Simulation summary

Q: What does r2SCAN-D4/SMD//B3LYP-D4 give for HF2⁻-mediated Ge–O bond cleavage in Ge(GeH3)2(OH)–OGeH3 in water, a cluster model of germanium's native oxide (3 extra explicit H2O, [etchant] = 1 M, associative pathway) (remark: this method missed its lab check)?
A: The G(reactant complex) − G(separated reactants) at 25 °C is 12.4 kJ mol⁻¹, the G_rel of the Ge–F bond-forming, H-transfer transition state TS1 (25 °C, zero at separated reactants) is 41.1 kJ mol⁻¹, the Gibbs free energy of the intermediate (adduct) relative to the separated reactants at 25 °C is 30.7 kJ mol⁻¹ and the Gibbs free energy of the product complex relative to the separated reactants at 25 °C is 22.0 kJ mol⁻¹.

Q: What does r2SCAN+rVV10 on rescaled rev-vdW-DF2 geometries give for substitutional Ga at the Si site 0.4 Å below the Sc-terminated ScSi(010) surface (c shortest, b longest axis (c < a < b)) (remark: the same calculation in rev-vdW-DF2 missed its lab check on pure metals; run without spin, though it may be magnetic)?
A: The Ga-on-Si defect formation energy E_f (chemical potentials: gas-phase GaH3 − 3/2 H2 for Ga, elemental solid for Si) is -1.48 eV and the energy of segregation from the corresponding site 5.4 Å deep to this site (negative if favorable) is -0.26 eV.

Task: estimate the DFT (r2SCAN) result for InP (F-43m) at a substitutional Tl doping level of 6.1×10²⁰ cm⁻³ (In-site dopant fraction x = 3.12%) (neutral dopants in a periodic supercell, undoped r2SCAN+rVV10 lattice parameters) (remark: not checked against measurements).
Answer: direction-averaged linear strain of the lattice at zero stress 0.064 %, dopant lattice expansion coefficient β = (Δa/a)/N 1.05 Å³ and calculated strain-induced band-gap shift (dopant lattice strain only) -0.011 eV

Q: What does hybrid DFT (HSE06) give for W on Hf's site next to a vacancy of Hf in HfZrO4 (Pc) (polar orthorhombic phase, Hf and Zr in alternate (001) planes, charge -3, spin 1/2, about C1 symmetry, nucleus: Zr with 7 O at 2.04 to 2.27 Å, 3.49 Å from the atom with the most spin) (remark: not checked against measurements)?
A: The ⁹¹Zr quadrupole coupling constant C_Q is 22.7 MHz and the nuclear quadrupole coupling asymmetry η is 0.73.

Task: estimate the rev-vdW-DF2 on r2SCAN+rVV10 geometries result for the reaction Si-Si + H2 → Si-H + H-Si of one molecule with one Si-Si bond in glassy SiO_x at x = 1.5 (Si44O66 structural model) (for cleavage of one 2.36 Å bond chosen for its low TS energy, with attack on Si bound to 2 O and 2 Si, the leaving-group Si joined to 2 O and 2 Si at 97°, 115° and 117° to the cleaved bond) (remark: barely checked against measurements; the glass is a bond-switching model; other bonds change too; probably about 0.2 eV too low, to judge by coupled cluster on molecules; the highest of 2 saddles).
Answer: E_TS (vs. free gas + empty glass) 1.80 eV and activation barrier ΔE‡ referenced to the molecule's most stable precursor state at the bond 1.41 eV

Q: What does PBEsol on rescaled r2SCAN geometries give for C bound to the N vacancy in TiN (titanium nitride) (Fm-3m, #225) (C uptake from CH4 with H2 evolution, at a site bordered by 6 Ti, counting the cost of creating the vacancy by moving one N to its elemental phase) (remark: not checked against measurements)?
A: The solution energy E_sol excluding zero-point energy is 3.12 eV and the energy of solution corrected for zero-point vibrations using r2SCAN frequencies is 2.59 eV.

Q: What does r2SCAN+rVV10 give for a surface Cu atom (bonded to 8 Cu, and to Ti of the adsorbate; level with the adsorbate-free surface's top heavy atom; one of 3 alike) beside the adsorbed product of the step Ti(NMe2)4 → Ti(NMe2)3* + NMe2* on uncovered (100) face of copper (θ = 0.99 nm⁻²) (remark: the product may have lower forms)?
A: The smallest bond length d(Cu–Cu) is 2.48 Å, the longest Cu–Cu bond length is 2.57 Å and the Cu–Ti bond length to the adsorbate is 2.71 Å.

Q: What does DD-PBE0 on r2SCAN+rVV10 geometries give for perovskite-phase BaTiO3 with 1 indium substituted for titanium and 1 hydrogen interstitial for every 8 formula units (relaxed to zero stress, lowest-energy configuration sampled, SG P1) (remark: not checked against measurements)?
A: The calculated bandgap energy is 4.06 eV.

Task: estimate the PBEsol on r2SCAN geometries result for an extra silver atom in amorphous SiO2 with an OH content of one group per six Si atoms (charge -1, Fermi level at the gap centre, ⟨lowest-energy site⟩ averaged over the simulation cells) (remark: not checked against measurements; the glass is a bond-switching model).
Answer: solution energy with bulk silver as the reference state 3.61 eV and insertion energy relative to an isolated Ag atom 0.53 eV

Task: estimate the G0W0@ωB97X-D3(BJ)//ωB97X-D3(BJ) result for gaseous HfCp2Me (name: bis(cyclopentadienyl)(methyl)hafnium) (remark: not checked against measurements).
Answer: binding energy of the occupied level numbered 13 from the HOMO, degenerate sets counted once 20.5 eV, binding energy of the occupied level numbered 14 from the HOMO, degenerate sets counted once 22.5 eV, binding energy of the occupied level numbered 15 from the HOMO, degenerate sets counted once 26.9 eV, binding energy of the occupied level numbered 16 from the HOMO, degenerate sets counted once 38.8 eV and binding energy of the occupied level numbered 17 from the HOMO, degenerate sets counted once 39.1 eV

Q: What does HSE06 on r2SCAN geometries give for an O atom (neighbours Ga at 1.83 Å (which has 4 O), Ga at 1.86 Å (4 O), In at 2.27 Å (5 O); 3.31 Å from the defect) at an O vacancy (charge 0; the missing O was bonded to 3 Ga; nearest metals Ga at 1.7 Å, Ga at 2.2 Å, Ga at 2.2 Å, Ga at 3.4 Å and Ga at 3.5 Å) in amorphous In-Ga oxide (In:Ga = 1:5) (remark: such values missed their lab check; a learned potential made the glass; includes a lasting rearrangement of the glass)?
A: The NQCC C_Q for ¹⁷O is 5.62 MHz and the asymmetry parameter of the nuclear quadrupole interaction is 0.14.

Q: What does transition-state theory on HSE06-D3(BJ)//r2SCAN+rVV10 give for the reaction N-SiHCl2* + N → N-SiCl2* + NH (hydrogen abstraction by a radical; following N-H* + SiHCl3 → N-SiHCl2* + HCl; the grafted Si is bonded to one NH of the surface) on β-Si3N4(0001) surface with 6.0 NH2/nm² and 6.0 NH/nm² (computational cell spanning 1.50 nm^2) (remark: not checked against measurements)?
A: The base-10 logarithm of the forward reaction rate (s⁻¹ per vacant site) for the gaseous reactant at 1 Torr and 100 °C is 0.7, the base-10 logarithm of the forward reaction rate (s⁻¹ per vacant site) for the gaseous reactant at 1 Torr and 200 °C is 1.6, the base-10 logarithm of the forward reaction rate (s⁻¹ per vacant site) for the gaseous reactant at 1 Torr and 300 °C is 2.2 and the base-10 logarithm of the forward reaction rate (s⁻¹ per vacant site) for the gaseous reactant at 1 Torr and 400 °C is 2.7.

Q: What does PBE0-D3(BJ)/SMD//B3LYP-D4 give for aqueous-phase Ta–O bond scission in the Ta2O5 cluster model TaO(OH)2-OTaO(OH)2 by CH3COOH (extra explicit waters: 3, etchant: 1 M, path: new group binds to the metal first) (remark: this method missed its lab check; in ωB97M-V/SMD it lies below a neighboring minimum, so is no barrier from that side; includes the metal's uptake of water; the metal may hold too few waters; forms with a further bridge, which can be much lower, were left out)?
A: The free energy of the third activated complex (H transfer) relative to the sum of the individual reactant free energies at 25 °C is -42.7 kJ mol⁻¹.

Q: What does r2SCAN+rVV10 on rescaled r2SCAN geometries give for F trapped at a vacancy of Zr in ZrC (Fm-3m) (F next to 5 Zr and 2 C, host C displaced off the lattice sites, including the vacancy's formation, F taken from F2 gas, removed Zr referred to the pure element) (remark: not checked against measurements)?
A: The solution energy E_sol excluding zero-point energy is 2.76 eV and the energy of solution corrected for zero-point vibrations using r2SCAN frequencies is 2.78 eV.

Task: estimate the r2SCAN+rVV10 result for the etch step *Ir + *OH + HF(g) → *Ir-F + H2O(g) (HF turning OH into H2O; once the site has reacted with 1 HF) on clean IrO2(110) (in-plane supercell area: 1.20 nm2) (remark: a structure isn't fully relaxed; other bonds change too).
Answer: ΔE_ZPE for the reaction, from isolated reactants to isolated products -0.05 eV

Task: estimate the r2SCAN+rVV10 result for one O atom on a suspended, one-atom-thick h-BN sheet with a divacancy (remark: r2SCAN+rVV10 missed the one such barrier measured; the atom falls into the opening, which then holds it; leaving the opening costs more).
Answer: barrier height for translocation through the sheet starting from where it lands 0.00 eV

Task: estimate the harmonic transition-state theory on r2SCAN+rVV10//rev-vdW-DF2 result for the reaction Ru(Cp)* + H* → Ru* + CpH* on Al/Ru-terminated RuAl(110) (remark: the same calculation in rev-vdW-DF2 missed its lab check on barriers; only an estimate, as no saddle converged; the slab's lower magnetic state isn't used).
Answer: log10 of the forward rate constant in s⁻¹ at 200 °C, per site at unit coverages -14.2, log10 of the forward rate constant in s⁻¹ at 300 °C, per site at unit coverages -9.6, log10 of the forward rate constant in s⁻¹ at 400 °C, per site at unit coverages -6.4 and 300 °C reverse rate constant per site at unit coverages, log10(k/s⁻¹) 4.6

Task: estimate the r2SCAN+rVV10 result for a reorganized amorphous Ta2O5 surface with OH termination after HCl adsorption to a coverage of 6.3 nm⁻² (in-plane supercell area: 1.27 nm2) (remark: a rebuilt layer, which a real surface needn't reach; one patch of a glass that a learned potential made; the starting surface has a lower form).
Answer: valence band maximum of the slab's upper half relative to vacuum -7.50 eV and conduction band minimum of the slab's upper half relative to vacuum -4.55 eV

Task: estimate the DFT (r2SCAN) result for an O atom (bonded to 3 In at 2.10 to 2.18 Å) in amorphous InGaZnO_x (In/Ga/Zn molar ratio 10/1/1) (pristine, quenched model 6) (remark: such values missed their lab check; a learned potential made the glass).
Answer: NQCC C_Q for ¹⁷O 2.42 MHz and asymmetry parameter of the nuclear quadrupole interaction 0.18

Task: estimate the rev-vdW-DF2 result for the band of the umbrella of CH3 bonded to O (mixed with the antisymmetric deformation of CH3 bonded to O; 3 modes per cell) at the reacting site after the step O-H* + Si(nPr)(OMe)3 → O-Si(nPr)(OMe)2* + MeOH on Q³ α-cristobalite SiO2(101) surface (4.9 SiOH nm⁻²) (slab model with a cell area of 1.6 nm²) (remark: not checked against measurements; the product may have lower forms).
Answer: IR intensity per cell with the field normal to the surface 2.9 km/mol

Task: estimate the RPBE ΔSCF on r2SCAN+rVV10 geometries result for a C atom (bonded to 3 H and C; one of 4 alike) of intact adsorbed SiH2(NEt2)2 on bare Mo(110) (coverage 0.65 per nm²) (remark: its lab check passed, but had no case like this; at best metastable, as a reacted form is lower).
Answer: C 1s BE (vs. E_F, one-point calibration to experiment) 284.76 eV

Task: estimate the ωB97X-D3(BJ) result for the reactant complex of the gas-phase protolysis VCl4 + H2O2 → V(OOH)Cl3 + HCl (doublet).
Answer: H–Cl separation for the bond created by the reaction 2.28 Å and Mayer bond order of the new H–Cl bond made by the reaction 0.08

Task: estimate the DFT (r2SCAN) result for an O atom (neighbours Ga at 1.81 Å (which has 4 O), Ga at 1.86 Å (4 O), In at 2.25 Å (4 O); 2.67 Å from the defect) at an O vacancy holding one H (charge -1; as H on metal; the missing O was bonded to 1 In, 1 Ga and 1 Zn; nearest metals Zn at 1.7 Å, Ga at 1.9 Å, In at 2.6 Å, Ga at 3.0 Å and Ga at 3.4 Å) in amorphous InGaZnO_x (In/Ga/Zn molar ratio 1/2/1) (remark: such values missed their lab check; a learned potential made the glass; it may ionize in a larger cell; metals trap two of the electrons, and in HSE06 such forms are almost never as stable as charge +1).
Answer: NQCC C_Q for ¹⁷O 5.61 MHz and asymmetry parameter of the nuclear quadrupole interaction 0.60

Q: What does r2SCAN+rVV10 give for a free-standing (-111) slab of monoclinic (P21/c) ZrO2 with 6 cation layers (bare slab, 2 In_Zr + 1 V_O per 44 Å² cell, In in the middle layers) (remark: not checked against measurements)?
A: The layer-resolved mean bond-vector change on doping, cation layer 1 from either surface, face-averaged is 0.03 Å, the layer-resolved mean bond-vector change on doping, cation layer 2 from either surface, face-averaged is 0.05 Å and the layer-resolved mean bond-vector change on doping, cation layer 3 from either surface, face-averaged is 0.24 Å.

Task: estimate the r2SCAN molecular dynamics result for the recoil ejection of F from the surface of reconstructed amorphous Al2O3 with F (PKA: F with 2 F–Al bonds to the surface, depth from topmost atom: 1.58 Å, E_PKA = 9.44 eV, direction: outward normal, cell: 1.11 nm², temperature: 0 K, one trajectory) (remark: a learned potential made the glass).
Answer: kinetic energy of F along the surface normal at t = 5.63 fs 8.18 eV, kinetic energy of F along the surface normal at t = 11.9 fs 6.12 eV, kinetic energy of F along the surface normal at t = 17.93 fs 4.61 eV, kinetic energy of F along the surface normal at t = 26.36 fs 3.23 eV, kinetic energy of F along the surface normal at t = 36.29 fs 2.30 eV and kinetic energy of F along the surface normal at t = 47.66 fs 1.76 eV

Q: What does DFT (r2SCAN) give for Al substituting for Co at the coincidence interface of Si-terminated CoSi2(111) with Si-terminated 3C-SiC(111) (lowest-energy site, one solute atom per 1.10 nm², 9:13 surface unit cell match, twist angle 13.9°, SiC strain 1.5% and 1.5%) (remark: an idealized interface, with no sites tried inside the SiC)?
A: The nearest Si neighbor distance of the Al solute is 2.47 Å, the nearest C neighbor distance of the Al solute is 3.21 Å, the nearest Co neighbor distance of the Al solute is 3.25 Å, the Bader charge of solute Al is 1.90 e and the Voronoi volume of the Al solute is 15.1 Å³.

Q: What does r2SCAN+rVV10//rev-vdW-DF2 give for the reaction CCHCCCHCHCC* → CCCHCHCC* + CHC* on Rh(100) (remark: not checked against measurements)?
A: The reaction energy at infinite separation of the adsorbed species is -0.63 eV.

Task: estimate the PBEsol on HSE06 geometries result for the boron-chlorine pair (B_Si–Cl_C) in 4H-SiC (4H polytype, charge -1, spin 1/2, on the hexagonal site of C and the quasi-cubic site of Si, about C1 symmetry, nucleus: Si with 4 C at 1.88 to 1.90 Å, 2.67 Å from the atom with the most spin) (remark: the isotropic part lacks core polarization).
Answer: isotropic part of the ²⁹Si hyperfine tensor -11.9 MHz and anisotropic part b of the silicon-29 hyperfine interaction (where A∥ = a + 2b) -1.75 MHz

Task: estimate the RPBE on rescaled r2SCAN geometries result for a bromine interstitial (Br_i) in CoSi (cobalt silicide) (P213, #198) (at 1 bar Br2, assuming no compound formation) (remark: not checked against measurements; the small cell strains the interstitial, raising its energy).
Answer: common logarithm of the equilibrium Br-to-host atom ratio in solid solution at 100 °C -143.9, common logarithm of the equilibrium Br-to-host atom ratio in solid solution at 400 °C -81.9 and common logarithm of the equilibrium Br-to-host atom ratio in solid solution at 800 °C -53.1

Task: estimate the PBEsol on HSE06 geometries result for Pd on Al's site in wurtzite AlN (P63mc) (charge +2, spin 1/2, about Cs symmetry, nucleus: Al with 4 N at 1.86 to 1.94 Å, 3.14 Å from the atom with the most spin, mean of 4 alike).
Answer: ²⁷Al quadrupolar coupling constant 7.19 MHz and spin-up minus spin-down electron count in the atom's Voronoi cell 0.001 electrons

Task: estimate the HISS result for Ca on Ga's site next to Cd on Ga's site in wurtzite GaN (P63mc) (net spin 1 μB at charge -1 and 0 μB at charge -2, in a metastable form at charge -2) (remark: the pair isn't bound at some charges; this method missed its lab check).
Answer: (-/2-) level relative to the valence band maximum 1.72 eV and (-/2-) level's depth below the conduction band minimum 2.34 eV

Task: estimate the DD-PBE0 on HSE06 geometries result for zinc substituting for lanthanum (Zn_La) in A-type La2O3 (charge -2, spin 1/2, about Cs symmetry, nucleus: La with 7 O at 2.39 to 2.73 Å, 5.54 Å from the atom with the most spin) (remark: this charge is never the stable one).
Answer: spin-up minus spin-down electron count in the atom's Voronoi cell 0.003 electrons